At the PET-OMAD-S (machine-learned potential) level, neutral antisite Ga on the Al sublattice (Ga$_\text{Al}$) in orthorhombic Ga$_2$AlN$_3$ (space group No. 36) (supercell size: 24 atoms, reference: pure elements) shows a defect formation energy of 1.78 eV.

According to MACE-MPA-0 (machine-learned potential), a neutral O vacancy (next to 3 In and 1 Mg) in MgCdIn4O8 (space group F-43m) (28-atom cell, from the pure elements) has a defect formation energy of 4.87 eV.